Cd4SnSiO8 (F-43m)
functional: r²SCAN
average volume per atom: 12.9 A^3/atom

Cs2PbSnCl6 (P4/mmm)
functional: PBE
average volume per atom: 36.7 A^3/atom